First-principles data

Compound & Symmetry & System & Functional & Remark & Result \\
\hline
amorphous mixed oxide of indium, gallium and zinc in the atomic proportions 1:1:4 & - & In atom (bonded to 5 O; to 6 O without the defect; 3.49 Å from the defect) at interstitial H (charge -1; as a hydroxyl; nearest metals Zn at 2.4 Å, Ga at 2.6 Å, Zn at 2.6 Å, Ga at 2.7 Å and Zn at 2.8 Å) & LAK on r²SCAN geometries & such values missed their lab check, which had only other elements; a learned potential made the glass; the structure isn't a minimum in HSE06; it may ionize in a larger cell; metals trap two of the electrons, and in HSE06 such forms are almost never as stable as charge +1; includes a lasting rearrangement of the glass & ¹¹⁵In NQCC (C_Q) 382 MHz \\
Al$_{2}$Sc & Fd$\bar{3}$m, no. 227 & free-standing (110) nanofilm (thickness 0.62 nm), 5 atomic planes thick, aluminum outermost on each side & r²SCAN & not checked against measurements; magnetic here, unlike the bulk, perhaps spuriously & per-atom excess energy E$_{exc}$ vs. bulk (0 K, extra atoms vs. Al metal) 0.507 eV/atom; excess energy normalised by nominal surface area (T = 0 K, extra atoms referred to aluminum metal) 1.41 J m-2 \\
non-crystalline Al$_{2}$O$_{3}$ carrying 7.2 fluorine atoms per nm² of surface & - & C atom (bonded to H, 2 C and Pt; one of 3 alike) of intact adsorbed Pt(MeCp)Me3, θ = 0.90 nm⁻² & HSE06 ΔSCF on r²SCAN+rVV10 geometries & its lab check passed, but had no case like this; one small patch, and a learned potential made the glass; the surface is metastable, as it has a lower form & C 1s binding energy (referenced to the vacuum level of the adsorbate-free surface, calibrated to one measured line) 290.93 eV \\
protonolysis intermediate (RhF$_{6}$ + HCl → RhClF$_{5}$ + HF, gas phase) & - & quartet, reactive bonds: old Rh-F and new H-F only & ωB97X-D3(BJ) & - & ΔS(298 K, 1 bar) relative to separated reactants -101.5 J/(mol K); additional inter-reactant F–Cl bond distance 2.41 Å; F-Cl MBO (additional reactant–reactant bond) 0.17; total Hirshfeld charge of the reactant 1 fragment -0.24 e; net unpaired spin population on the atoms from the first reactant 2.12 \\